DFT results

Q: What does MS-B86bl give for a neutral C interstitial in Nb₄AuZnC₂ [P-6m2, no. 187] (32-atom cell)?
A: The electronic density of states near the Fermi level (within about 0.4 eV) is 0.419 states/eV per atom.

Q: What does DFT-HSE06 give for Cu at the Ga position in Sc₃NiGa₂Al₃ [P31m, no. 157] (1 in 6)?
A: The electronic density of states near the Fermi level (within about 0.4 eV) is 0.274 states/eV per atom.

Task: estimate the DFT-HSE06 result for a neutral Ir-on-Si antisite in Ca2Ir3Si [R-3m] (24-atom cell).
Answer: electronic density of states near the Fermi level (within about 0.4 eV) 0.419 states/eV per atom

Task: estimate the DFT-PBEsol result for P at the O position in SrRu₂O₆ [P-31m, no. 162] (1 in 18).
Answer: energy of substitution 2.2 eV

Q: What does SCAN+rVV10 give for Pt substituting for Mo in γ-MoC [P-6m2] (1 in 18) (remark: doubtful: it includes the strain energy of another functional's geometry)?
A: The energy of substitution is 2.8 eV.

Task: estimate the DFT-HSE06 result for a neutral Nb vacancy in VTa4NbC6 [P3m1] (48-atom cell).
Answer: electronic density of states near the Fermi level (within about 0.4 eV) 0.245 states/eV per atom

Task: estimate the DFT-r2SCAN result for Pt at the Ge position in Cr₃Ge [Pm-3n, no. 223] (1 in 8).
Answer: cell length a 4.560 angstrom, mean dopant-site bond length (CN = 12) 2.585 angstrom and lattice volume change on a per-atom basis 0.873 %

Q: What does DFT-PBEsol give for a neutral La interstitial in LaRuIrP2 [P4/nmm] (30-atom cell)?
A: The electronic density of states near the Fermi level (within about 0.4 eV) is 0.387 states/eV per atom.

Q: What does DFT-HSE06 give for a (100)-oriented surface of NbWMo₄ [Cmm2, no. 35] (6.3 Å film)?
A: The electronic density of states near the Fermi level (within about 0.2 eV) is 0.635 states/eV per atom.

Q: What does DFT-HSE06 give for a (10-11)-oriented surface of Ir₃Zn₂ [R-3m, no. 166] (7.1 Å film) (remark: doubtful: it includes the strain energy of another functional's geometry)?
A: The surface energy σ is 2.3 J/m^2.

Q: What does PET-OMat-S (machine-learned potential) give for B₂NP [P-4m2, no. 115]?
A: The G_Hill is 193.8 GPa, the aggregate Young's modulus Y (VRH) is 449.9 GPa, the elastic stiffness c11 is 477.4 GPa, the elastic stiffness c12 is 50.37 GPa, the elastic stiffness c13 is 113.1 GPa and the elastic stiffness c33 is 483.6 GPa.

Q: What does TM give for KRuO₃ [R-3, no. 148]?
A: The electronic density of states near the Fermi level (within about 0.4 eV) is 0.384 states/eV per atom.

Task: estimate the vdW-DF2 result for a neutral Nb-on-Al antisite defect in Nb₂V₃Al [R-3m, no. 166] (24-atom cell, from the pure elements).
Answer: ΔEf 1.2 eV

Task: estimate the DFT-PBEsol result for β-NiMn.
Answer: electronic density of states near the Fermi level (within about 0.4 eV) 0.803 states/eV per atom, spin polarisation of the electronic states near the Fermi level -40.83 % and largest atomic spin magnetic moment 3.425 μ_B

Task: estimate the DFT-HSE06 result for CaRh₂Ge₂ [P4/nmm, no. 129].
Answer: electronic density of states near the Fermi level (within about 0.4 eV) 0.367 states/eV per atom

Task: estimate the DFT-r2SCAN result for Al at the Si position (next to 1 Ir, 7 Nb and 1 Si) in Nb₂IrSi₂ [C2/m, no. 12] (1 in 12).
Answer: energy of substitution 0.7 eV

Task: estimate the HISS result for ZrNb3V8 [P3m1].
Answer: electronic density of states near the Fermi level (within about 0.4 eV) 0.774 states/eV per atom

Q: What does r2SCAN+SOC give for a neutral C vacancy in Hf₃NbCN₂ [Imm2, no. 44] (35-atom cell)?
A: The electronic density of states near the Fermi level (within about 0.4 eV) is 0.422 states/eV per atom.

Q: What does DFT (LDA) give for V₂B₃ [Cmcm, no. 63]?
A: The electronic density of states near the Fermi level (within about 0.4 eV) is 0.400 states/eV per atom.

Task: estimate the r2SCAN+SOC result for the (100) surface of Ca2HfO4 [Pbam] (14.2 Å film).
Answer: electron affinity 3.0 eV

Q: What does DFT-PBEsol give for BaSn₃ [I4/mmm, no. 139]?
A: The electronic density of states near the Fermi level (within about 0.4 eV) is 0.473 states/eV per atom, the G_Hill is 25.59 GPa, the aggregate Young's modulus Y (VRH) is 63.53 GPa, the elastic stiffness c11 is 81.63 GPa, the elastic stiffness c12 is 18.52 GPa and the elastic stiffness c13 is 25.31 GPa.

Task: estimate the DFT-HSE06 result for a (101)-oriented surface of Ga₆Sn [P4/nbm, no. 125] (11.8 Å film).
Answer: vacuum work function 4.2 eV

Q: What does PBEsol+D3 give for a neutral S vacancy in Hg2SO4 [P2/c] (28-atom cell, from the pure elements) (remark: doubtful: it includes the strain energy of another functional's geometry)?
A: The ΔEf is 8.3 eV.

Task: estimate the DFT-PBEsol result for ScMn2Al5 [I4/mmm].
Answer: electronic density of states near the Fermi level (within about 0.4 eV) 0.490 states/eV per atom, spin polarisation of the electronic states near the Fermi level -18.20 % and largest atomic spin magnetic moment 2.179 μ_B

Q: What does DFT-PBEsol give for Mg₂ZnHgSe₄ [Cm, no. 8]?
A: The mass per unit volume is 5.067 g/cm3, the average nearest-neighbor distance is 2.516 angstrom, the cell length a is 13.90 angstrom, the b lattice parameter is 4.186 angstrom, the c lattice constant is 7.214 angstrom and the lattice angle β of the conventional cell is 100.2 °.

Q: What does CAM-B3LYP give for P at the O position in CsRbSn₂O₃ [R-3m, no. 166] (1 in 12) (remark: doubtful)?
A: The theoretical largest spacing between adjacent energy levels near the Fermi level is 3.179 eV, the theoretical ε(lowest unoccupied) − ε(highest occupied) is 3.179 eV and the net spin magnetic moment per cell is 1 μ_B.

Q: What does DFT-r2SCAN give for Al₄InGa₃N₈ [Cm, no. 8]?
A: The average bond length from Ga to its 4 closest atoms is 1.950 angstrom and the average bond length from In to its 4 closest atoms is 2.093 angstrom.

Q: What does r2SCAN+SOC give for PdAuSb₂ [P-3m1, no. 164]?
A: The volume is 22 Å³ per atom.

Q: What does PBEsol+DMFT give for full-Heusler FeCo₂Ga?
A: The maximum dynamically screened moment of a d shell in the paramagnetic state is 2.601 μ_B and the instantaneous d-shell moment (maximum over sites) is 2.801 μ_B.

Q: What does MACE-MPA-0 (machine-learned potential) give for BaCa₃Sb₂O [I4mm, no. 107]?
A: The volume is 29 Å³ per atom.

Task: estimate the r2SCAN+SOC result for a (001)-oriented surface of NaPrO₂ [I4₁/amd, no. 141] (5.4 Å film).
Answer: electron affinity 1.8 eV

Q: What does HISS give for a neutral F vacancy (site 2 of 6) in CsSnGaF₆ [P1, no. 1] (27-atom cell) (remark: doubtful)?
A: The theoretical largest spacing between adjacent energy levels near the Fermi level is 2.558 eV.